Computed values

With r²SCAN, we obtain for Cl substituting for Si at the coincidence interface of B20 CoSi(001) with N-terminated TiN(111) (one solute atom per 1.15 nm², matched at 6:15 surface cells, rotated by 0°, TiN strained by 1.5% and -2.4%) (remark: not checked against measurements; an idealized interface, with no sites tried inside the TiN; the host has moments that may be an artifact; the interface was relaxed in a higher electronic state) a solute binding energy at the most stable site relative to a substitutional site in bulk CoSi, negative if bound of -2.49 eV. Calculations on substitutional Co on the Si site at the CSL interface of B20-type CoSi(001) against O-terminated α-quartz SiO2(0001) (antisite areal density 1/1.54 nm⁻², 8:7 coincidence-site supercell, twisted by 0°, with 2.9% and 1.8% strain on SiO2) with RPBE (remark: not checked against measurements; an idealized interface, with no sites tried inside the SiO2; the partner has distorted; the host has moments that may be an artifact; the interface was relaxed in a higher electronic state) yield a solute binding energy at the most stable site relative to a substitutional site in bulk CoSi, negative if bound of -0.42 eV.